Simulation summary

[HSEsol] Sr2Rh4NiSb3 (space group P-4m2), neutral strontium-on-rhodium antisite defect (Sr_Rh) (site 3 of 3), 30-atom simulation cell: electronic density of states near the Fermi level (within about 0.4 eV) = 0.383 states/eV per atom, degree of spin polarisation around E_F = -18.59 %, largest local magnetic moment (spin contribution) = 1.018 μ_B